Calculated properties

Task: estimate the revPBE result for the (010) surface of TiIrO4 (Cmmm) (9.7 Å thick layer) (remark: doubtful: it includes the strain energy of another functional's geometry).
Answer: surface energy per unit area 0.73 J/m2

Task: estimate the PBEsol result for the (11-20) surface of Zn2AsI (P3m1) (8.3 Å thick layer).
Answer: surface energy per unit area 0.26 J/m2

Q: What does PBE give for the (11-20) surface of BaSi2 (P6/mmm) (8.2 Å thick layer) (remark: doubtful: it includes the strain energy of another functional's geometry)?
A: The surface energy per unit area is 0.36 J/m2.

Task: estimate the RPBE result for the (100) surface of YSc2InN4 (I4/mmm) (9.3 Å thick layer) (remark: doubtful: it includes the strain energy of another functional's geometry).
Answer: surface energy per unit area 0.72 J/m2

Task: estimate the PBEsol result for the (001) surface of rock-salt CaS (5.6 Å thick layer).
Answer: surface energy per unit area 0.48 J/m2

Task: estimate the PBE result for the (010) surface of TiPtSi2 (Pmc21) (13.3 Å thick layer).
Answer: surface energy per unit area 1.46 J/m2

Q: What does SevenNet-0 (machine-learned potential) give for the (10-10) surface of TiC (P63/mmc) (12.4 Å film)?
A: The surface energy per unit area is 2.06 J/m2.
Experiment gives TiC (Fm-3m) a mean surface energy of 1.19 J/m² (polycrystal).

Task: estimate the MACE-MPA-0 (machine-learned potential) result for the (11-20) surface of O2-LiCoO2 (7.0 Å thick layer).
Answer: surface energy per unit area 1.37 J/m2

Task: estimate the PBEsol result for the (11-20) surface of ScAlO3 (R3c) (5.1 Å thick layer) (remark: doubtful: it includes the strain energy of another functional's geometry).
Answer: surface energy per unit area 1.69 J/m2

Q: What does PBEsol give for the (001) surface of rock-salt SrS (Fm-3m) (9.0 Å film)?
A: The surface energy per unit area is 0.44 J/m2.

Q: What does PBE give for the (110) surface of Be2MnCo (Fm-3m) (7.4 Å thick layer) (remark: doubtful: it includes the strain energy of another functional's geometry)?
A: The surface energy per unit area is 2.71 J/m2.

Task: estimate the PBE result for the (10-10) surface of C14 HfAl2 (P63/mmc) (9.0 Å thick layer) (remark: doubtful: it includes the strain energy of another functional's geometry).
Answer: surface energy per unit area 1.78 J/m2

Q: What does PBEsol give for the (11-20) surface of NiAs-type TiAs (P63/mmc) (7.2 Å film)?
A: The surface energy per unit area is 1.52 J/m2.

Q: What does SevenNet-0 (machine-learned potential) give for the (11-20) surface of Ga5PAs2Sb2 (R3m) (6.2 Å film)?
A: The surface energy per unit area is 0.44 J/m2.

Q: What does PBEsol give for the (11-20) surface of MgHgZnS3 (P3m1) (7.9 Å thick layer)?
A: The surface energy per unit area is 0.39 J/m2.

Q: What does PBEsol give for the (100) surface of ZrNiGe2 (Pmn21) (5.9 Å thick layer)?
A: The surface energy per unit area is 1.44 J/m2.

Task: estimate the PET-OMat-S (machine-learned potential) result for the (11-20) surface of SnCSi6 (R3m) (3.8 Å thick layer).
Answer: surface energy per unit area 0.81 J/m2

Task: estimate the PBE result for the (110) surface of Ga3P2As (Cmc21) (7.6 Å film).
Answer: surface energy per unit area 0.58 J/m2

Task: estimate the PBE result for the (100) surface of KLaTi2O6 (I-42m) (11.1 Å film).
Answer: surface energy per unit area 0.72 J/m2

Q: What does PBEsol give for the (11-20) surface of AuGaAl (R-3m) (6.4 Å film)?
A: The surface energy per unit area is 1.10 J/m2.

Task: estimate the PBEsol result for the (10-10) surface of α-NaS (17.7 Å thick layer) (remark: doubtful: it includes the strain energy of another functional's geometry).
Answer: surface energy per unit area 0.45 J/m2

Task: estimate the PBE result for the (110) surface of InN (F-43m) (8.8 Å film) (remark: doubtful: it includes the strain energy of another functional's geometry).
Answer: surface energy per unit area 1.31 J/m2

Q: What does PET-OMat-S (machine-learned potential) give for the (010) surface of ZnGeN2 (P21/c) (6.4 Å thick layer)?
A: The surface energy per unit area is 1.20 J/m2.

Task: estimate the PBE result for the (11-20) surface of ordered InP0.5Sb0.5 (P3m1) (8.9 Å thick layer).
Answer: surface energy per unit area 0.29 J/m2

Task: estimate the PET-OMat-S+D3(BJ) (machine-learned potential) result for the (11-20) surface of wurtzite MgSe (P63mc) (10.6 Å thick layer).
Answer: surface energy per unit area 0.61 J/m2

Q: What does PBE give for the (001) surface of CoNiSi2 (P21) (13.3 Å film) (remark: doubtful: it includes the strain energy of another functional's geometry)?
A: The surface energy per unit area is 1.18 J/m2.

Task: estimate the LDA result for the (010) surface of ordered Zr0.5Ti0.5O2 (Pc) (14.9 Å thick layer) (remark: doubtful: it includes the strain energy of another functional's geometry).
Answer: surface energy per unit area 1.55 J/m2

Q: What does SevenNet-0 (machine-learned potential) give for the (100) surface of CoNi2Si6 (Immm) (5.7 Å film)?
A: The surface energy per unit area is 0.96 J/m2.

Task: estimate the MACE-MPA-0 (machine-learned potential) result for the (11-20) surface of MgZn2O3 (P3m1) (9.8 Å film).
Answer: surface energy per unit area 1.07 J/m2

Q: What does PBEsol give for the (11-20) surface of PtSeTe (P3m1) (3.9 Å film) (remark: doubtful: it includes the strain energy of another functional's geometry)?
A: The surface energy per unit area is 0.61 J/m2.

Task: estimate the PBE result for the (110) surface of zinc-blende BeTe (7.9 Å thick layer) (remark: doubtful: it includes the strain energy of another functional's geometry).
Answer: surface energy per unit area 0.41 J/m2

Task: estimate the r²SCAN+D3(BJ) result for the (0001) surface of MgCuO3 (R-3) (4.6 Å thick layer) (remark: doubtful: it includes the strain energy of another functional's geometry).
Answer: surface energy per unit area 1.37 J/m2